DFT results

crystal	system	functional	remark	conduction band minimum below the vacuum level [eV]
AlGaS3	neutral S vacancy (next to 3 Al and 1 Ga) in a sheet, cell size N_atoms = 20	HSE12s	doubtful	3.74